Compound & Case & Functional & Remark & Result \\
\hline
wurtzite ZnO & (0001) film at -2% biaxial strain, single domain & DFT (r2SCAN) & not checked against measurements & elastic stiffness coefficient c11 (Voigt notation) 214 GPa; elastic stiffness coefficient c12 (Voigt notation) 137 GPa; elastic stiffness coefficient c13 (Voigt notation) 123 GPa; elastic stiffness coefficient c33 (Voigt notation) 263 GPa; elastic stiffness coefficient c44 (Voigt notation) 33 GPa \\
Ce-alloyed polar Pca2₁ Hf$_{0.25}$Zr$_{0.75}$O$_{2}$ with Ce on 6.25% of cation sites & zero stress, single Zr$_{23}$Hf$_{7}$Ce$_{2}$O$_{64}$ SQS, single domain, axis 1 ∥ long axis, axis 3 ∥ P (fluorite reference) & DFT-PBEsol & not checked against measurements & elastic stiffness coefficient c11 (Voigt notation) 359 GPa; elastic stiffness coefficient c22 (Voigt notation) 374 GPa; elastic stiffness coefficient c33 (Voigt notation) 362 GPa; elastic stiffness coefficient c23 (Voigt notation) 129 GPa; elastic stiffness coefficient c13 (Voigt notation) 115 GPa; elastic stiffness coefficient c12 (Voigt notation) 147 GPa \\
polar orthorhombic (Pca21) HfO$_{2}$ with Ca on 3.12% of the cation sites and Nb on 6.25% of the cation sites & zero stress, single Hf$_{29}$Nb$_{2}$CaO$_{64}$ SQS, single domain, axis 1 ∥ long axis, axis 3 ∥ P (fluorite reference) & DFT-PBEsol & not checked against measurements & elastic stiffness coefficient c11 (Voigt notation) 376 GPa; elastic stiffness coefficient c22 (Voigt notation) 387 GPa; elastic stiffness coefficient c33 (Voigt notation) 377 GPa; elastic stiffness coefficient c23 (Voigt notation) 128 GPa; elastic stiffness coefficient c13 (Voigt notation) 114 GPa; elastic stiffness coefficient c12 (Voigt notation) 147 GPa \\
wurtzite GaN with Y on 33.3% of the cation sites & (0001) film at -2% biaxial strain, one quasi-random Ga32Y16N48 cell, single domain & r²SCAN+rVV10 & not checked against measurements & elastic stiffness coefficient c11 (Voigt notation) 236 GPa; elastic stiffness coefficient c12 (Voigt notation) 132 GPa; elastic stiffness coefficient c13 (Voigt notation) 126 GPa; elastic stiffness coefficient c33 (Voigt notation) 246 GPa; elastic stiffness coefficient c44 (Voigt notation) 48 GPa \\